Computed values

When SiH₃(NiPr₂) on H-precovered Ru(0001) at one monolayer, H in fcc hollows (coverage 0.99 per nm², intact) is calculated with r2SCAN+rVV10, the min. nonbonded d(H···Ru), H in adsorbate, Ru in surface is 2.72 Å and the largest Si-N bond length change upon adsorption is 0.011 Å.